{"formula": "GdNbO4", "sg": "C2/c", "xc": "r²SCAN", "d_NN(Nb–O) [Å]": 1.85, "d_NN(Gd–O) [Å]": 2.35}
{"formula": "Sm3Au3Bi4", "sg": "I-43d", "case": "C on Bi's site", "xc": "r2SCAN+rVV10 with HSE06 band edges", "number of unpaired electrons per defect of charge +1": 0.00, "number of unpaired electrons per defect of charge 0": 1, "number of unpaired electrons per defect of charge -1": 0.00}
{"formula": "zinc-blende indium phosphide", "sg": "F-43m", "case": "pair made of selenium on the phosphorus site and oxygen on the phosphorus site (Se(P)–O(P))", "xc": "r²SCAN", "remark": "the host may rearrange around O_P–Se_P(0)", "metastable E(0/+) - E_VBM [eV]": 0.64}
{"formula": "IGZO", "sg": "P2/m", "case": "pair made of tin on the indium site and magnesium on the zinc site (Sn(In)–Mg(Zn)), compositionally ordered alloy", "xc": "HSE06", "spin magnetic moment in the +1 charge state [μB]": 0}
{"formula": "Fe2GeO5", "sg": "P-1", "case": "(001) surface, ending in 2 O over Fe and O", "xc": "r2SCAN+U", "local magnetic moment of the topmost Fe atoms [μB]": 3.79}
{"formula": "α-quartz silica", "sg": "P3₂21", "case": "pair made of arsenic on the silicon site and arsenic on the silicon site (As(Si)–As(Si))", "xc": "r²SCAN", "remark": "the host may rearrange around As_Si–As_Si(0); the host may rearrange around As_Si–As_Si(-2)", "E(2-/0) - E_VBM [eV]": 4.22}
{"formula": "ScY₃O₆", "sg": "Ia-3", "case": "magnesium on the yttrium site (Mg(Y))", "xc": "r2SCAN with HSE06 band edges", "remark": "further charges may be stable", "emission linewidth at 300 K for electron capture by the 0 charge state [eV]": 0.65}
{"formula": "ordered In₀.₂₅Ga₀.₇₅N", "sg": "Cm", "case": "carbon on the nitrogen site (C(N)), 2a site (0.69, 0, 0.69), in equilibrium with the host's decomposition products", "xc": "r2SCAN with HSE06 band edges", "remark": "further charges may be stable", "defect formation energy ΔH_D,q (q = 0, E_F = E_V) [eV]": 3.40, "defect formation energy ΔH_D,q (q = -1, E_F = E_V) [eV]": 4.00}